Calculated properties

Q: What does r2SCAN meta-GGA give for the (11-20) surface of wurtzite cadmium oxide (5.5 Å film)?
A: The electron affinity (EA) is 4.7 eV.

Q: What does rev-vdW-DF2 give for the (100) surface of SnSi3 (space group No. 12) (13.2 Å film, hydrogen-capped)?
A: The electron affinity (EA) is 3.9 eV.

Task: estimate the DFT-LDA result for the (110) surface of cubic scandium nitride (9.5 Å film).
Answer: electron affinity (EA) 3.4 eV

Task: estimate the HSE06@PBE result for the (11-20) surface of Na2PdC2 (space group P-3m1) (4.5 Å film).
Answer: electron affinity (EA) 1.9 eV

Q: What does r²SCAN+D3(BJ) give for the (11-20) surface of ScAlO3 (scandium aluminate) (space group No. 161) (10.2 Å film)?
A: The electron affinity (EA) is 2.4 eV.

Q: What does DFT (PBE) give for the (11-20) surface of CuAuI2 (space group No. 156) (8.9 Å film)?
A: The electron affinity (EA) is 3.4 eV.

Q: What does DFT (PBEsol) give for the (110) surface of zincblende cadmium selenide (space group No. 216) (10.8 Å film)?
A: The electron affinity (EA) is 4.4 eV.
In experiments on CdSe (hexagonal, P63mc), the electron affinity is 4.95 eV.

Q: What does DFT-LDA give for a two-dimensional (2D) nanosheet of 2H-tin disulfide (3 layers)?
A: The electron affinity (EA) is 5.4 eV.
In the lab, SnS2 (P-3m1) shows an electron affinity of 4.16 eV (single crystal, 300 K, slight surface contamination, possible band bending, XPS and IPES).

Task: estimate the DFT (PBE) result for the (110) surface of SiO2 (silica) (space group No. 20) (4.3 Å film).
Answer: electron affinity (EA) 2.7 eV
Measurements on SiO2 (phase not stated) find an electron affinity of 0.9 eV.

Q: What does DFT (PBEsol) give for a sheet of W2SeTe3 (remark: doubtful)?
A: The electron affinity (EA) is 4.5 eV.

Task: estimate the DFT (PBE) result for the (001) surface of SnGeO4 (space group No. 14) (5.1 Å film).
Answer: electron affinity (EA) 6.3 eV

Task: estimate the HSE06@PBE result for the (110) surface of zincblende zinc oxide (6.5 Å film).
Answer: electron affinity (EA) 4.5 eV
Experimentally, ZnO (P63mc) has an electron affinity of 4.17 eV.

Q: What does HSE06@PBE give for the (100) surface of HfO2 (space group P42/nmc) (10.8 Å film)?
A: The electron affinity (EA) is 1.5 eV.
Experimentally, HfO2 (phase not stated) has an electron affinity of 2.5 eV.

Q: What does HSE06@PBE give for the (010) surface of Al2Ga3As5 (space group No. 8) (4.0 Å film)?
A: The electron affinity (EA) is 3.4 eV.

Task: estimate the HSEsol result for the (110) surface of InN (indium nitride) (space group No. 216) (7.1 Å film).
Answer: electron affinity (EA) 4.7 eV
Experimentally, InN (P63mc) has an electron affinity of 5.8 eV (approximate).

Task: estimate the DFT (PBE) result for the (11-20) surface of GaAl2PAs2 (space group P3m1) (5.9 Å film).
Answer: electron affinity (EA) 5.0 eV

Task: estimate the HSE06 hybrid DFT result for the (111) surface of Ba2Si (dibarium silicide) (space group No. 225) (4.6 Å film).
Answer: electron affinity (EA) 1.8 eV

Q: What does HSE06@PBE give for the (001) surface of SnF2 (stannous fluoride) (space group No. 92) (6.3 Å film)?
A: The electron affinity (EA) is 2.4 eV.

Task: estimate the DFT-LDA result for the (100) surface of In3PAs2 (space group C2) (12.6 Å film).
Answer: electron affinity (EA) 4.4 eV

Task: estimate the DFT (PBEsol) result for a two-dimensional (2D) nanosheet of AlBN2.
Answer: electron affinity (EA) 2.0 eV

Q: What does DFT (PBEsol) give for the (10-10) surface of ZnMgSe2 (space group No. 186) (3.5 Å film)?
A: The electron affinity (EA) is 3.5 eV.

Task: estimate the HSE06@PBE result for the (010) surface of Zn2SnO4 (zinc orthostannate) (space group No. 55) (9.7 Å film).
Answer: electron affinity (EA) 4.3 eV
When Zn2SnO4 (Fd-3m) is measured, the electron affinity is 4.1 eV.

Task: estimate the revPBE+D3(BJ) result for the (11-20) surface of wurtzite cadmium telluride (space group No. 186) (14.0 Å film).
Answer: electron affinity (EA) 3.5 eV
In experiments on CdTe (cubic, F-43m), the electron affinity is 4.28 eV.

Q: What does DFT (PBEsol) give for the (10-10) surface of hexagonal-diamond germanium (3.5 Å film, hydrogen-capped)?
A: The electron affinity (EA) is 3.4 eV.